Simulation summary

clean α-Al2O3(0001) surface, surface Al atom (bonded to 3 O, and to N of the adsorbate; 0.5 Å above the adsorbate-free surface's top heavy atom) beside intact adsorbed SiH2(NHtBu)2, at a coverage of 0.73/nm²; PBEsol ΔSCF on r²SCAN+rVV10 geometries (remark: its lab check passed, but had no case like this; partly dissociated, with a bond stretched by over 18%; its calibration, in a metal, may not carry over; a bond of the surface opens); core-level Al 2p3/2 binding energy (from the vacuum level of the adsorbate-free surface, calibrated to one measured line): 78.29 eV